{"formula": "rutile-structured TiO₂ with Bi-for-Ti and F-for-O substitutions (1 and 1, respectively, per 16-f.u. supercell)", "case": "lowest arrangement found, stress-free, space group Fmm2, the ideal rutile cell's axes a ≤ b, single domain at 0 K and fixed strain", "xc": "LDA", "remark": "the same calculation in r2SCAN+rVV10 missed its lab check; the rutile cell can't hold a distortion that may lower it; functionals disagree on whether it's polar; the cell is polar, so this may be a frozen ferroelectric's response; undoped rutile TiO2 comes out much too soft", "ΔD/(ε_0 ΔE) along c between E = ±1 MV/cm": 274, "induced dipole moment per unit volume along c in a 1 MV/cm field [μC/cm2]": 24.18, "volumetric capacitive energy density at 1 MV cm⁻¹ along c [J/cm³]": 9.93}
{"formula": "C-type Dy₂O₃", "case": "substitutional Si on the Dy site, Wyckoff position 24d, 6-fold coordinated by O, mean distance 2.28 Å, chemical potentials at the lowest formation energy: Δμ(Si) = 0 eV, Δμ(Dy) = -2.05 eV (referenced to the elements)", "xc": "r2SCAN with HSE06 band edges", "remark": "the guest's 4f shell is frozen; not checked against measurements", "formation energy (charge +1, Fermi level at VBM) [eV]": -1.47, "E_form (E_F at midgap) [eV]": 1.25}
{"formula": "reaction Ir(C2H4)2(acac)* → Ir(C2H4)(acac)* + C2H4* on Ir(100)", "case": "acac: acetylacetonate", "xc": "optB88-vdW//rev-vdW-DF2", "remark": "this method puts whole depositions too far uphill", "ΔE of reaction with adsorbates at infinite separation [eV]": -1.21}
{"formula": "clean monoclinic HfO₂(1̄11) surface", "case": "surface Hf atom (bonded to 6 O, and to S of the adsorbate; 1.1 Å below the adsorbate-free surface's top heavy atom) beside intact adsorbed MeSH, coverage 0.76 per nm²", "xc": "r2SCAN ΔSCF on r2SCAN+rVV10 geometries", "remark": "its lab check passed, but had no case like this; its calibration, in a metal, may not carry over; at best metastable, as a reacted form is lower; less sure for a transition metal in a compound", "binding energy E_b of the hafnium 4f7/2 level with respect to the vacuum level of the surface without adsorbates (calibrated to one measured line) [eV]": 21.72}
{"formula": "CH₃/Si(111) at full coverage, one CH₃ per surface Si atom", "case": "one impact of a neutral 25 eV Ar atom, incident along the normal, on a line that passes 1.03 Å from H 2.3 Å above the top and 1.30 Å from H 2.3 Å above the top, slab at 0 K, depths below the host's highest atom, negative above it", "xc": "r2SCAN molecular dynamics", "remark": "one trajectory, not a mean", "ΔE_pot(t = 416.4 fs) [eV]": 12.94}
{"formula": "Ta2N", "sg": "P-31m", "case": "dissolved Os, rich limits set by the pure elements or spontaneous vacancies, ignoring other compounds", "xc": "r²SCAN", "remark": "this method missed its lab check", "Ta-rich equilibrium activation enthalpy of diffusion via V_Ta, with its most stable site as the zero of energy [eV]": 5.32, "equilibrium activation energy for diffusion by the Ta vacancy mechanism, relative to its most stable site (N-rich limit) [eV]": 3.78}
{"formula": "H₃PO₄-induced Ti–O bond scission in TiF₃-OSi(OH)₃ (a cluster representing titanium silicate) in water", "case": "3 further explicit waters, etchant at 1 mol/L, a path on which the metal first binds the new group", "xc": "ωB97M-V/SMD//B3LYP-D4", "remark": "this method missed its lab check; includes the metal's uptake of water; the metal may hold too few waters; forms with a further bridge, which can be much lower, were left out", "G(reactant complex) − G(separated reactants) at 25 °C [kJ mol⁻¹]": -39.2, "free energy of the Ti–O bond-forming transition state TS1 relative to the isolated reactants at 25 °C [kJ mol⁻¹]": -9.8, "G(first intermediate) − G(separated reactants) at 25 °C (intermediate with the bond intact and a new non-water group on the metal) [kJ mol⁻¹]": -53.0, "Gibbs free energy of the second transition state (H transfer) relative to the separated reactants at 25 °C [kJ mol⁻¹]": -30.4, "Gibbs free energy of the second intermediate (bond intact, new non-water ligand on the metal) relative to the separated reactants at 25 °C [kJ mol⁻¹]": -35.4, "Gibbs free energy of TS3 (Ti-O bond cleavage) relative to the separated reactants at 25 °C [kJ mol⁻¹]": 0.6}
{"formula": "amorphous In-Ga-Zn oxide (In:Ga:Zn = 4:1:1)", "case": "O atom (bonded to 4 In at 2.12 to 2.29 Å), defect-free, quenched sample 5", "xc": "r²SCAN", "remark": "such values missed their lab check; a learned potential made the glass", "nuclear quadrupole coupling constant C_Q of ¹⁷O [MHz]": -1.33, "quadrupolar asymmetry parameter η_Q": 0.62}
{"formula": "4H-SiC", "sg": "P63mc", "case": "Mg on Si's site next to S on C's site, in its lowest form at each charge", "xc": "HSE", "remark": "not checked against measurements", "V_rel (q = 0) [Å³]": 15.4, "formation energy sensitivity to equibiaxial tensile strain in the (001) plane for the defect with charge 0, ∂E_form/∂ε [meV/%]": -489, "∂E_form/∂ε for [100] uniaxial loading with free lateral relaxation, tensile strain positive, charge 0 [meV/%]": -193}
{"formula": "amorphous 3:1:2 indium-gallium-zinc oxide", "case": "O atom (neighbours Zn at 1.96 Å (which has 5 O), In at 2.10 Å (6 O), In at 2.22 Å (6 O)), defect-free, quenched sample 6, 1 eV broadening, energy scale calibrated to ZnO's measured peak", "xc": "r2SCAN with half a core hole", "remark": "not checked against measurements; a learned potential made the glass", "cross section at the 1st of 4 maxima in the O K-edge NEXAFS spectrum [Mb]": 0.96, "peak absorption cross section at the oxygen K edge (2nd peak out of 4) [Mb]": 0.70, "O K-edge absorption cross section at the 3rd of 4 peaks [Mb]": 0.80, "σ_peak (O K-edge, peak 4 of 4) [Mb]": 0.45}
{"formula": "Ge", "case": "substitutional Er, q = +1, Er relaxed off-site, no electron–phonon scattering, defect density 1e20 cm⁻³", "xc": "r2SCAN + T-matrix and Boltzmann transport", "remark": "this method missed its lab check on dopants that give free carriers; rough, as its electronic state depends on the k-points; sensitive to a small gap between the defect's levels; its structure depends on the supercell's size", "average defect scattering rate of 0.5 THz phonons from mass contrast alone [ns⁻¹]": 0.020, "average defect scattering rate of 1 THz phonons from mass contrast alone [ns⁻¹]": 0.43, "average defect scattering rate of 1.5 THz phonons from mass contrast alone [ns⁻¹]": 5.1, "average defect scattering rate of 2 THz phonons from mass contrast alone [ns⁻¹]": 44, "average defect scattering rate of 3 THz phonons from mass contrast alone [ns⁻¹]": 19, "average defect scattering rate of 4 THz phonons from mass contrast alone [ns⁻¹]": 7.2}
{"formula": "Y₂O₃ (bixbyite), (111) surface, no adsorbates", "case": "ligand transfer O* + Hacnac → O-H* + acnac* (acnac = 4-iminopent-2-en-2-olate), which hands acnac to a top Y atom (originally bonded to 5 O), 1.94 nm² cell", "xc": "RPBE//r2SCAN+rVV10", "remark": "not checked against measurements; the ligand ends on another atom", "barrier height measured from the adsorbed state [eV]": -0.34, "relative energy of the transition state, with the separated reactants as zero [eV]": -0.67, "reverse barrier [eV]": 0.56, "overall barrier (largest rise from any state to a later one) [eV]": 0.00}
{"formula": "fluorine substituting for oxygen in amorphous indium zinc oxide with In:Zn = 1:5", "case": "at an O site originally bonded to Zn at 1.96 Å, Zn at 1.99 Å, Zn at 2.01 Å, Zn at 2.09 Å, Fermi level at the conduction band minimum, against ½F2 and ½O2", "xc": "DD-PBE0", "remark": "a learned potential made the glass; not checked against measurements; one site in one model; includes a lasting rearrangement of the glass", "ΔE_f (charge +1) [eV]": -1.47}
{"formula": "reaction Hf(HCl)(NH2)CpCl* → Hf(NH2)CpCl* + HCl* on Hf/N-terminated HfN(100)", "xc": "harmonic transition-state theory on optB88-vdW//rev-vdW-DF2", "remark": "the same calculation in rev-vdW-DF2 missed its lab check on barriers; a reactant or product has no intact minimum", "log10(k_1/s⁻¹), forward step, T = 200 °C": 11.2, "log10(k_1/s⁻¹), forward step, T = 300 °C": 11.4, "log10(k_1/s⁻¹), forward step, T = 400 °C": 11.5}
{"formula": "α-cristobalite SiO₂(101) surface with 4.9 single silanol groups/nm²", "case": "reaction O-AlMeCl* + N2O → O-AlCl(OMe)* + N2 (oxidant's insertion; following O-H* + AlMe2Cl → O-AlMeCl* + CH4; the grafted Al is bonded to one O and one OH of the surface), 1.63 nm² cell", "xc": "transition-state theory on rev-vdW-DF2//r2SCAN+rVV10", "remark": "not checked against measurements", "log10 surface reaction rate constant (s⁻¹, from the adsorbed state, 300 °C)": -1.3, "log10 surface reaction rate constant (s⁻¹, from the adsorbed state, 400 °C)": 0.8}
{"formula": "V_O near the a-Y₂O₃/a-SiO₂ interface", "case": "0.7 Å into the amorphous Y2O3 from interface 1, at a site bonded to 1 Si + 3 Y, Fermi level at the VBM of amorphous Y2O3, against O2 molecules", "xc": "HISS", "remark": "one site in one model; a nearby site is lower; a lower state of another sort isn't counted; a lower structure may be missing; not checked against measurements", "ΔE_f, charge state +2 [eV]": 1.15}
{"formula": "polar orthorhombic (Pca21) Hf0.5Zr0.5O2 with Ce on 12.5% of the cation sites", "case": "(111) film at +2% biaxial strain, one quasi-random Hf14Zr14Ce4O64 cell, uniform polarization reversal with oxygen crossing the cation planes, through Pbcm", "xc": "GGA-PBEsol", "remark": "not checked against measurements", "polarisation switching barrier [meV per formula unit]": 159.4, "total energy change on polarization reversal with the dopant configuration frozen [meV per formula unit]": -7.3, "P_s = ΔP/2 along the c axis [μC/cm2]": 74.6}
{"formula": "a-InGaZnO₄ model prepared by cooling at 270 K/ps", "case": "O atom (neighbours Zn at 1.96 Å (which has 4 O), In at 2.03 Å (5 O), In at 2.13 Å (6 O)), defect-free, quenched sample 6, 1 eV broadening, energy scale calibrated to ZnO's measured peak", "xc": "r2SCAN with half a core hole", "remark": "such values missed their lab check; a learned potential made the glass", "oxygen K-edge XAS onset (0.25 Mb cross-section threshold) [eV]": 530.85, "absorption-weighted mean photon energy ⟨E⟩ at the O K edge from 528 to 548 eV [eV]": 538.19, "oxygen K-edge absorption peak energy (1st of 3 peaks) [eV]": 533.2, "O K-edge absorption peak energy (2nd of 3 peaks) [eV]": 538.4, "oxygen K-edge NEXAFS peak position (3rd peak out of 3) [eV]": 545.1}
{"formula": "the reactant complex of the gas-phase protolysis RhCl(CO)2 + PH3 → Rh(PH2)(CO)2 + HCl", "case": "singlet", "xc": "r2SCAN-D4//ωB97X-D3(BJ)", "remark": "not checked against measurements", "H(298 K) − ΣH(free reactants, 298 K) [kJ mol⁻¹]": -143.2}
{"formula": "gas-phase insertion MoHCp(CO)3 + SiCl2 → Mo(SiHCl2)Cp(CO)3", "xc": "PW6B95-D3(BJ)//ωB97X-D3(BJ)", "remark": "the same calculation in ωB97M-V missed its lab check on transition metals' reaction enthalpies", "heat of reaction ΔH at 298 K [kJ mol⁻¹]": -201.8}
{"formula": "amorphous Ga-Zn-O with Ga:Zn = 2:1", "case": "O atom (neighbours Ga at 1.84 Å (which has 5 O), Ga at 1.86 Å (4 O), Ga at 1.96 Å (3 O); 2.85 Å from the defect) at an O vacancy (charge 0; the missing O was bonded to 3 Ga; nearest metals Ga at 1.5 Å, Ga at 1.9 Å, Ga at 2.2 Å, Ga at 3.1 Å and Zn at 3.4 Å)", "xc": "HSE06 on r2SCAN geometries", "remark": "such values missed their lab check; a learned potential made the glass; includes a lasting rearrangement of the glass", "nuclear quadrupole coupling constant C_Q of ¹⁷O [MHz]": 6.28, "quadrupolar asymmetry parameter η_Q": 0.16}
{"formula": "cyclo[C(CHCHO)CHCHCHCH]* + O* → cyclo[C(CHCO)CHCHCHCH]* + OH* on Rh(100)", "xc": "harmonic transition-state theory on r2SCAN+rVV10//rev-vdW-DF2", "remark": "the same calculation in rev-vdW-DF2 missed its lab check on barriers", "log10 of the forward rate coefficient in s⁻¹ per surface site at 200 °C, for unit coverages of the reactants": 0.9, "log10 of the forward rate coefficient in s⁻¹ per surface site at 300 °C, for unit coverages of the reactants": 2.9, "log10 of the forward rate coefficient in s⁻¹ per surface site at 400 °C, for unit coverages of the reactants": 4.3, "log10 of the site-normalized backward rate constant in s⁻¹ at unit coverages, 300 °C": 2.1}
{"formula": "zirconium disilicide", "sg": "Cmcm", "case": "substitutional Zn impurity at the Zr site (Zn_Zr), rich limits set by the pure elements or spontaneous vacancies, ignoring other compounds", "xc": "r²SCAN", "remark": "not checked against measurements", "solution energy of Zn under Zr-rich conditions, relative to bulk Zn [eV]": 3.82, "solution energy of Zn under Si-rich conditions, relative to bulk Zn [eV]": 2.24}
{"formula": "bare GaAs (110) substrate", "case": "surface Ga atom (bonded to 3 As, and to F of the adsorbate; 0.2 Å below the adsorbate-free surface's top heavy atom) beside reacted F2 (split into F (on As) and F (on Ga)), coverage 0.74 per nm²", "xc": "r2SCAN on r2SCAN+rVV10 geometries", "remark": "other products may be lower", "atoms-in-molecules (AIM) charge on Ga in the ground state [e]": 1.07, "net Bader charge of the core-ionized gallium atom, core-hole charge included [e]": 1.10}